AlN (aluminium nitride), Mg_Al–Li_Al center, charge -1, spin 1, about Cs symmetry, nucleus: N with 3 Al at 1.90 to 1.91 Å and 1 Li at 2.23 Å, 3.48 Å from the atom with the most spin / PBEsol on HSE06 geometries / isotropic part of the nitrogen-14 hyperfine tensor 6.60 MHz / axial part b of the ¹⁴N hyperfine interaction (A∥ = a_iso + 2b) 13.0 MHz / CQ(¹⁴N) 3.94 MHz / ∫(ρ↑ − ρ↓) dV over the atom's Voronoi cell 0.568 electrons
beta-trisilicon tetranitride (P63/m, No. 176), Pb_Si, charge -1, spin 1/2, about Cs symmetry, nucleus: N with 2 Si at 1.66 Å and 1 Pb at 2.13 Å, 2.13 Å from the atom with the most spin / DD-PBE0 on HSE06 geometries (remark: this charge is never the stable one) / isotropic part of the nitrogen-14 hyperfine tensor 36.5 MHz / axial part b of the ¹⁴N hyperfine interaction (A∥ = a_iso + 2b) 5.11 MHz / CQ(¹⁴N) -2.08 MHz / ∫(ρ↑ − ρ↓) dV over the atom's Voronoi cell 0.096 electrons
BN (F-43m), Mg on B's site, charge 0, spin 1/2, about C3v symmetry, nucleus: N with 4 B at 1.56 Å, 4.85 Å from the atom with the most spin, mean of 3 alike / DD-PBE0 on HSE06 geometries / isotropic part of the nitrogen-14 hyperfine tensor 0.84 MHz / axial part b of the ¹⁴N hyperfine interaction (A∥ = a_iso + 2b) 0.79 MHz / CQ(¹⁴N) 0.07 MHz / ∫(ρ↑ − ρ↓) dV over the atom's Voronoi cell 0.011 electrons
wurtzite GaN (P63mc), Sc on Ga's site next to a vacancy of N, charge -1, spin 1, about Cs symmetry, nucleus: N with 4 Ga at 1.92 to 2.00 Å, 3.64 Å from the atom with the most spin, mean of 4 alike / HSE06 (remark: the ground state is unsure) / isotropic part of the nitrogen-14 hyperfine tensor 16.6 MHz / axial part b of the ¹⁴N hyperfine interaction (A∥ = a_iso + 2b) 1.58 MHz / CQ(¹⁴N) -0.18 MHz / asymmetry parameter η 0.43 / ∫(ρ↑ − ρ↓) dV over the atom's Voronoi cell 0.072 electrons / l = 0 projected spin population in the atom's PAW sphere 0.011 electrons